DFT results

compound; theory; remark; result
tetragonal TiAl(101)/grossite CaAl4O7(110) interface; r2SCAN+rVV10; -; "d_min (film–substrate) 1.89 Å; interface dipole barrier 1.29 eV"
tetragonal AgInS2(110) grown on tetragonal CuInSe2(110), coincidence cell 2; r2SCAN+rVV10 with dielectric-dependent hybrid r2SCAN band edges; not checked against measurements; "valence band lineup (AgInS2 measured from CuInSe2) -0.77 eV; conduction band lineup (AgInS2 measured from CuInSe2) 0.21 eV"
interface between VSn2 and 4H-SiC(000-1); r2SCAN with HSE06 band edges; this method failed its lab check; "Schottky barrier to the conduction band 1.56 eV; Schottky barrier to the valence band 1.58 eV"
monolayer MoSe2 on IrTe2; r2SCAN+rVV10; -; "unrelaxed work of adhesion 0.343 J m-2; interlayer spacing at the contact 3.378 Å; WF of the contact 5.082 eV; E_vac(with sheet) − E_vac(without sheet) -0.287 eV"
tetragonal Ni3P(110) contact to tetragonal ZnF2(110); r2SCAN+rVV10 with HSE06 band edges; this method failed a lab check: a barrier's change between two metals on one substrate; "Schottky barrier to the conduction band 1.48 eV; Schottky barrier to the valence band 4.68 eV"
trigonal PtSe2(0001)/cubic ZnS(111)A interface; r2SCAN+rVV10; -; "d_min (film–substrate) 2.70 Å; interface dipole barrier -0.28 eV"
interface between Ta2B and β-Ga2O3(001); r2SCAN with HSE06 band edges; this method failed its lab check; "Schottky barrier to the conduction band 0.04 eV; Schottky barrier to the valence band 4.15 eV"
I41md TaP(101) on I41/amd TiO2(101); r2SCAN+rVV10; this method failed a lab check: work of separation; W_sep 1.06 J m-2
double-layer LiInI4O12; r2SCAN+rVV10; this method failed a lab check: normal stiffness; interfacial normal stiffness 121.8 GPa/nm
P42/mnm SnO2(110) on P63/m Ca5P3O12F(11-20); r2SCAN+rVV10; -; "W_sep 1.49 J m-2; d_min (film–substrate) 2.02 Å; interface dipole barrier 2.30 eV"
Bi3Tc/a-Al2O3 gate stack; r2SCAN with HSE06 band edges; "a learned potential made the glass; doubtful"; Schottky barrier to the valence band 4.095 eV
P-1 In4Sn3O12(001) on P63/mmc InSe(0001); r2SCAN+rVV10 with HSE06 band edges; -; "valence band lineup (In4Sn3O12 measured from InSe) -2.09 eV; conduction band lineup (In4Sn3O12 measured from InSe) -0.44 eV"
monoclinic Al2O3(100)/rutile RuO2(101) interface; r2SCAN+rVV10; this method missed its lab check; film electronic permittivity (out-of-plane) 3.02
cubic ScAl3(110) contact to tetragonal CuGaS2(101); r2SCAN+rVV10 with HSE06 band edges; this method failed a lab check: a barrier's change between two metals on one substrate; "Schottky barrier to the conduction band 1.16 eV; Schottky barrier to the valence band 1.02 eV"
Fd-3m C(110) on P3121 GeO2(10-11); r2SCAN+rVV10 with HSE06 band edges; -; "valence band lineup (C measured from GeO2) 0.89 eV; conduction band lineup (C measured from GeO2) 0.76 eV"
Cmcm Zr3AlN(001) on Pm-3m BaZrO3(110); r2SCAN+rVV10 with HSE06 band edges; this method failed a lab check: a barrier's change between two metals on one substrate; "Schottky barrier to the conduction band 0.54 eV; Schottky barrier to the valence band 4.14 eV"
cubic GaSb(100)/orthorhombic Rh2S3(100) interface; r2SCAN+rVV10; -; "W_sep 1.45 J m-2; d_min (film–substrate) 2.45 Å; interface dipole barrier -0.85 eV"
interface between ZrZn and α-Ga2O3(0001); r2SCAN; -; interface energy -3.04 J m-2
monoclinic HfTe3(001)/cubic Ge(100) interface; r2SCAN+rVV10; this method failed a lab check: work of separation; W_sep 0.73 J m-2
Mo(110) on LiYF4(112) (scheelite structure); r2SCAN+rVV10; this method failed a lab check: a work of adhesion's change between two substrates; "W_sep 0.63 J m-2; work of adhesion (limited to the metal's work of cohesion) 0.63 J m-2; wetting angle 144 deg"
tetragonal CoSn2(101)/cubic BaTe(100) interface; r2SCAN+rVV10; this method failed a lab check: work of separation; W_sep 0.49 J m-2
largely disordered Al3Hf/a-HfO2 gate stack, with 7 O/nm² at the interface; r2SCAN; a learned potential made the glass; vacuum WF of the gate electrode with the dielectric removed 4.513 eV
interface between Ni2P and GaN(000-1); r2SCAN; -; interface energy 1.06 J m-2
trigonal GaPO4(10-12) grown on anti-Ruddlesden–Popper Ca4Bi2O(001); r2SCAN+rVV10 with HSE06 band edges; -; "valence band lineup (GaPO4 measured from Ca4Bi2O) -4.54 eV; conduction band lineup (GaPO4 measured from Ca4Bi2O) 1.25 eV"